Simulation summary

According to TASK, Ag₂GeSTe₂ (Cmc2₁) (+1.6% strain applied along the [100] axis) has an onset of strong absorption (10 per μm) of 1.239 eV, a reflectance at 589 nm of 26.33 %, a refractive index at 589 nm of 2.889, an extinction coefficient at 589 nm of 0.750, a refractive index at 193 nm of 1.944 and an extinction coefficient at 193 nm of 1.703.

At the ωB97X level, CaAgSb (Pnma) (biaxial ε∥ = +1%, (001) plane) shows an onset of strong absorption (10 per μm) of 5.297 eV, a reflectance at 589 nm of 20.39 %, a refractive index at 589 nm of 2.647, an extinction coefficient at 589 nm of 0.000, a refractive index at 193 nm of 4.310 and an extinction coefficient at 193 nm of 1.679.

According to HSE06, Li₃AgLu₄Te₈ (P-3m1) has an onset of strong absorption (10 per μm) of 2.551 eV, a reflectance at 589 nm of 28.97 %, a refractive index at 589 nm of 3.329, an extinction coefficient at 589 nm of 0.070, a refractive index at 193 nm of 2.011 and an extinction coefficient at 193 nm of 2.406.

According to GW (G₀W₀@r²SCAN), Sc3FeO6 (Cmc21) (remark: not the ground state) has an onset of strong absorption (10 per μm) of 4.979 eV, a reflectance at 589 nm of 12.39 %, a refractive index at 589 nm of 2.087, an extinction coefficient at 589 nm of 0.000, a refractive index at 193 nm of 2.449 and an extinction coefficient at 193 nm of 0.716.